DFT results

With HSE06 on r2SCAN geometries, we obtain for a Ga atom (bonded to 4 O at 1.83 to 1.91 Å) in a-GaZnO (Ga:Zn = 2:1) (undefected host, quenched structure no. 3) (remark: such values missed their lab check; a learned potential made the glass; the sign means little, as η is near 1) a C_Q (e²qQ/h) of ⁷¹Ga of -15.8 MHz.
Calculations on Co(CO)4 on Al/Co-terminated CoAl(110) with 14.3 preadsorbed Al atoms/nm² (0.91 nm² surface supercell) with RPBE//rev-vdW-DF2 (remark: the same calculation in rev-vdW-DF2 missed its lab check on clean surfaces) yield a ΔE_ads (negative for stable adsorption) of -1.84 eV.
With LAK on r2SCAN geometries, we obtain for Sn-substituted GaSb (F-43m, 1.56% Sn occupancy on the Ga site, 2.7×10²⁰ cm⁻³) (periodic doping, neutral charge state, lattice vectors held at pristine r2SCAN+rVV10 values, SOC off) (remark: not checked against measurements) a doping-induced valence band edge shift (aligned at the host cores) of -0.021 eV, a VBM spectral weight of 100 %, a Sn share of the VB edge of 0.3 %, a CBM shift upon doping, with host-core alignment of -0.049 eV, an unfolded spectral weight of the conduction band minimum of 78 % and a Sn character at the bottom of the conduction band of 4.5 %.
Calculations on a substrate-free film of 7 cation layers cut parallel to (0001) from a wurtzite-type ZnO crystal (P63mc) (2×2 cell of 36 Å², terminated by 2 OH⁻ (positive face) and 2 H⁺ (negative face), with 1 Zn replaced by Mg in the surface cation layer at the positive face) with LDA on r2SCAN+rVV10 geometries (remark: not checked against measurements) yield a solution energy (taking up rock-salt MgO and giving off wurtzite ZnO) of -0.053 eV per Mg.
With HSE06, we obtain for O_i in the interfacial region of SiO2 on Si(001) (interface 1, 0.4 Å deep in Si, 2 bonded Si neighbours when charged +2, 2 when charged -2) (remark: one site in one model; one charge is only metastable; includes a wider rearrangement of the stack; its rebonding leaves an atom further out short of a bond; the defect moves or rebonds away from this site; this method missed its lab check; includes rebonding) a vertical charge transition level above the Si VBM (charge -1 → 0) of 0.33 eV, a relaxation energy after the vertical transition from charge -1 to 0 of 2.97 eV and a ΔQ = (Σ m_i ΔR_i²)^½ between charge states 0 and -1 of 13.1 amu^½ Å.
Calculations on the first-formed intermediate of Si-Si bond scission in SiF3-SiH2OH (cluster model of silicon) by F⁻ in aqueous solution (3 further explicit waters, etchant at 1 mol/L, associative path; at this point: adduct) with ωB97M-V/SMD//B3LYP-D4 yield a Wiberg bond order between the central Si and the leaving Si of 0.86, an intrinsic atomic orbital partial charge on the central silicon atom of 1.64 e and a leaving Si atom charge (IAO) of 0.74 e.
With HSE06 on r2SCAN geometries, we obtain for an O atom (bonded to 1 Ga and 2 Zn; 3.12 Å from the defect) at an O vacancy (charge 0; the missing O was bonded to 2 Ga and 1 Zn; nearest metals Ga at 1.4 Å, Zn at 1.9 Å, Ga at 2.0 Å, Ga at 3.3 Å and Ga at 3.4 Å) in a-GaZnO (Ga:Zn = 1:1) (remark: such values missed their lab check; a learned potential made the glass) an electric quadrupole coupling constant C_Q of the O-17 nucleus of -3.43 MHz.
With r2SCAN+rVV10, we obtain for NH2 on TiN(111) capped by 1 ML F in the N lattice sites of the next layer (molecularly adsorbed at 1.08 per nm²) (remark: an idealized termination; a bond of the surface opens) a shortest bond from adsorbate N to surface Ti of 2.15 Å and a largest change in N–H bond distance upon adsorption of -0.005 Å.
Calculations on an added Se atom (bonded to 3 Si at 2.41 to 2.50 Å; 3.7 Å into the amorphous Si3N4 from the interface) at an N dangling bond (backed by two Si) with Se in place of the N (charge -2; 3.7 Å into the amorphous Si3N4 from the interface) in a stack of SiO2/Si3N4 with HSE06 ΔSCF (remark: atoms' shifts narrowly missed their lab check; one small model of the interface; atoms move off their sites) yield a Se 3d binding energy relative to gas-phase H2Se (solid referenced to the valence band maximum of amorphous Si3N4, gas to the vacuum level) of -11.64 eV.
With HSE06, we obtain for wurtzite GaN with 4.17% Be and 4.17% Zr on the cation sublattice (zero pressure, one Ga44Be2Zr2N48 SQS) (remark: this method missed its lab check) a calculated energy gap (counting any defect levels) of 3.29 eV.
With HSE06, we obtain for an Os-for-Ti substitution (Os_Ti) in rutile TiO2 in P42/mnm, No. 136 (μ_tot(q = +3) = 1 μB, μ_tot(q = +2) = 2 μB) (remark: depends on the cell's size; such values missed their lab check) a FWHM at 0 K of the luminescence from electron capture by a centre of charge +3 of 0.47 eV.
Calculations on a C atom (bonded to 2 H, N and C) of intact adsorbed HNEtMe on bare Ru(0001) (coverage 0.99 per nm²) with PBEsol ΔSCF on r2SCAN+rVV10 geometries (remark: its lab check passed, but had no case like this) yield a C 1s core-level binding energy (CLBE, Fermi-level reference, aligned to one measured peak) of 285.65 eV.
With ωB97X-D3(BJ), we obtain for the product complex of the gas-phase ligand exchange Ir(EtCp)(CO)2 + Al(CH3)3 → Ir(CH3)(CO)2 + Al(EtCp)(CH3)2 (spin multiplicity 1) a r_Ir–C (bond cleaved in the reaction) of 2.23 Å, a MBO of the Ir–C bond that breaks in the reaction of 0.63, a r_Al–C (bond cleaved in the reaction) of 3.25 Å, a MBO of the Al–C bond that breaks in the reaction of 0.06, a separation of the iridium and carbon atoms between which the reaction forms a bond of 2.11 Å and an Ir-C Mayer bond order (bond formed by the reaction) of 0.88.
With RPBE//r2SCAN+rVV10, we obtain for the reaction H(g) → H(surface) on clean Ag(111) surface after uptake of 3.5 H atoms/nm² (surface unit cell of 0.86 nm²) (remark: r2SCAN+rVV10 missed its lab check) an average reaction energy from zero to this coverage of -1.96 eV.
Calculations on SiH3SiH2 on Si-terminated tetragonal MoSi2(112) with 8.1 preadsorbed Cl atoms per nm² (1.24 nm² surface supercell) with rev-vdW-DF2 (remark: this method missed its lab check on clean surfaces; the surface itself rearranges; the layer rearranges into a higher form than its reference, and a lower one may exist; the layer has a lower arrangement that the search missed; may include a further rebuilding of the surface) yield an E_f (vs. SiH4(g), H2(g)) of 0.28 eV and a change in adsorption energy relative to the clean surface (positive = weaker binding) of 1.19 eV.
Calculations on Ta in place of one Si atom 0.4 Å below the Si-terminated ZrSi2(021) surface (axes c < a < b, Ta relaxes off the site) with RPBE on rescaled rev-vdW-DF2 geometries (remark: the same calculation in rev-vdW-DF2 missed its lab check on pure metals; metastable, as a structure with a displaced host atom lies lower) yield a formation energy of substitutional Ta on the Si site (referenced to the elemental solids) of 2.70 eV and an E_seg (vs. equivalent site 5.3 Å deep, negative when this site is preferred) of 0.04 eV.
Calculations on a Zn-for-W substitution (Zn_W) in C1 W2 in P-31m, No. 162 with optB86b-vdW on r2SCAN geometries (remark: not checked against measurements) yield a Zn impurity formation energy, referenced to bulk Zn and bulk W of 1.31 eV.
With r2SCAN+rVV10, we obtain for the band of the Ru-C stretch of CH bonded to two C and Ru (mixed with the skeletal bend at CH bonded to two C and Ru; one mode per cell) at the reacting site after the step Ru(chd)(CO)3 → Ru(chd)(CO)2* + CO (chd = 1,3-cyclohexadiene) on hydroxylated α-cristobalite SiO2(101) (single silanols, 4.9 OH/nm²) (1.6 nm² supercell) (remark: the product may have lower forms) a bond length averaged over the stretching bonds of 2.125 Å and an interatomic force constant along the bond axis, from the Cartesian Hessian of 7.6 eV/Å².
With TASK, we obtain for F interstitial near the amorphous HfO2/amorphous InGa3Zn2O8 interface (z = 5.4 Å into a-InGa3Zn2O8 (z = 0 at interface 1), nearest bonded atoms 1 Ga at q = +1 and 2 Zn at q = -1) (remark: one site in one model; includes a wider rearrangement of the stack; involves a charge at which the stack's own anions bond to each other; the defect moves or rebonds away from this site; the same calculation in HSE06 missed its lab check) an effective electron correlation energy, U_eff, of the defect in charge state 0 of -1.89 eV.
Calculations on interstitial F in MoC in P-6m2 (most stable site, F taken from F2 gas) with RPBE on rescaled r2SCAN geometries (remark: not checked against measurements) yield a dissolution energy neglecting zero-point vibrations of 2.70 eV and an energy of solution corrected for zero-point vibrations using r2SCAN frequencies of 2.75 eV.
Calculations on a surface Co atom (bonded to H and 9 Co, and to Ge of the adsorbate; 0.1 Å above the adsorbate-free surface's top heavy atom; one of 2 alike) beside the adsorbed product of the step GeH4 → GeH3* + H* on bare Co(0001) (coverage 1.19 per nm²) with RPBE ΔSCF on r2SCAN+rVV10 geometries (remark: its lab check passed, but had no case like this; its calibration, in a metal, may not carry over; the product may have lower forms; about the mean of a spin-split line) yield a Co 2p3/2 core-level binding energy (CLBE, Fermi-level reference, aligned to one measured peak) of 778.28 eV.
Calculations on an O atom (in C4H10AlO; bonded to C and Al, and to Cu of the surface) of the adsorbed product of the step AlMe2(OiPr) → AlMe(OiPr)* + Me* on pristine copper (111) substrate (at a coverage of 1.14/nm²) with r2SCAN ΔSCF on r2SCAN+rVV10 geometries (remark: not checked against measurements; the product may have lower forms) yield a core-level O 1s binding-energy shift (relative to O bonded to C and Al in gaseous AlMe2(OiPr), after adding the adsorbate-free surface's work function) of -0.89 eV, an initial-state part of the O 1s shift (relative to O bonded to C and Al in gaseous AlMe2(OiPr), after adding the adsorbate-free surface's work function) of 1.69 eV and a final-state (screening) part of the O 1s shift (relative to O bonded to C and Al in gaseous AlMe2(OiPr), after adding the adsorbate-free surface's work function) of -2.58 eV.
With HSE06+D3(BJ), we obtain for the oxygen interstitial (O_i) in the vicinity of the monolayer MoS2/a-SiO2 interface (0.1 Å into the monolayer MoS2 from interface 1, bonded to 1 S at charge 0, bonded to 1 S at charge -2) (remark: one site in one model; a charge may be bound only by the small cell) a total spin magnetic moment (q = -1) of 1 μ_B, a nearest-neighbor distance of the O atom, to S, charge state -1 of 1.485 Å, a net atomic charge on the O atom from IAO population analysis, charge state -1 of -0.87 e and a peak single-atom spin from Hirshfeld population analysis, on Mo, in the -1 charge state of 0.41 μ_B.
With r2SCAN+rVV10 with HSE06 band edges, we obtain for interstitial Ar in stibnite Sb2S3 in Pnma (remark: the carriers may be the host's own; a lower state may be missing; a charge may not be stable; a further charge may be stable) a lowest stable charge state q of -2 e.